Q: What does RPBE give for Σ5 (310)[001] symmetric tilt grain-boundary diffusion of interstitial H in CsCl-type RuAl (remark: not checked against measurements)?
A: The segregation energy from the same defect in bulk RuAl (negative if bound) is -0.46 eV.